{"formula": "Ag₂SO₃ (silver sulfite)", "sg": "P2₁/c, no. 14", "xc": "r2SCAN", "minimum S–O interatomic distance [angstrom]": 1.51, "minimum Ag–O interatomic distance [angstrom]": 2.28}
{"formula": "BaMnSbF", "sg": "P4/nmm, no. 129", "xc": "r²SCAN+rVV10", "rms displacement of F along c at 298 K [angstrom]": 0.119, "rms vibrational amplitude of fluorine in a direction perpendicular to c at 298 K [angstrom]": 0.109}